At the PBEsol+DMFT level, Heusler SnNi$_{2}$V shows a maximum long-time d-shell magnetic moment in the paramagnetic phase of 1.190 Bohr magnetons, a max. d-shell μ$_{inst}$ of 2.220 Bohr magnetons and a mass enhancement factor of 1.943.

At the PBEsol+DMFT level, nickel cyanamide [R-3m, No. 166] (-1.5% biaxial strain parallel to (0001)) shows a maximum long-time d-shell magnetic moment in the paramagnetic phase of 1.775 Bohr magnetons and a max. d-shell μ$_{inst}$ of 1.841 Bohr magnetons.

At the PBEsol+DMFT level, RuO2 [Pa-3] shows a maximum long-time d-shell magnetic moment in the paramagnetic phase of 0.539 Bohr magnetons, a max. d-shell μ$_{inst}$ of 1.677 Bohr magnetons and a mass enhancement factor of 1.686.

At the PBEsol+DMFT level, Pt$_{2}$TiS$_{3}$Se$_{3}$ [P3m1, No. 156] (-3% biaxial strain parallel to (0001)) shows a maximum long-time d-shell magnetic moment in the paramagnetic phase of 0.034 Bohr magnetons, a max. d-shell μ$_{inst}$ of 1.462 Bohr magnetons and a mass enhancement factor of 1.081.